Computed values

DFT (LDA) run on Ga3P2As (P3m1), (11-20) surface, 3.9 Å film finished: conduction band minimum below the vacuum level = 3.98 eV
DFT-r2SCAN run on InAlN2 (P3m1) finished: maximum phonon frequency at Γ (simulation cell) = 723.8 1/cm
WC run on Ta5NbSb2 (No. 115) (remark: doubtful: it includes the strain energy of another functional's geometry) finished: alloy formation enthalpy from the Pm-3n parent compounds Nb3Sb and Ta3Sb = -0.003 meV atom⁻¹
DFT-PBE run on MgZn2O3 (No. 25), substitutional lanthanum on the magnesium site (La_{Mg}), 1/8 substitution (remark: doubtful: it includes the strain energy of another functional's geometry) finished: substitution energy E_sub = -0.33 eV
DFT-PBE run on CsCNS, slab cut parallel to the (100) plane, ~8 Å thick finished: E_vac − E_VBM = 5.43 eV
DFT-PBEsol run on Co4GeSi3 (No. 146), neutral silicon on the germanium site (Si_{Ge}), supercell size: 32 atoms finished: mean radial shift ⟨Δr⟩ of the defect's first neighbours (negative if inward) = -0.025 Å, largest host-atom relaxation distance = 0.034 Å
GFN1-xTB (tight binding) run on TaPt3S2Se6 (No. 6) finished: N(E) within ~0.4 eV of E_F = 0.327 states/eV per atom
PBE+D3 run on Bi2O2S (I4/mmm), (100) surface, 5.7 Å film finished: work function φ = 4.51 eV
r2SCAN+D3(BJ) run on Zn3CdCl8 (No. 166) finished: electron effective mass m* = 0.38 m₀
DFT-PBE run on zincblende cadmium(II) selenide (No. 216) finished: calculated band gap = 0.47 eV [observed: band gap = 1.7 eV (sphalerite, 300 K, direct)]
DFT-PBEsol run on InAlAsSb(11-20) surface (No. 160), 8.7 Å thin film finished: calculated band gap = 0.89 eV
DFT-PBE run on Sc6AlGa3N10 (No. 38) finished: V/N = 10.8 Å3/atom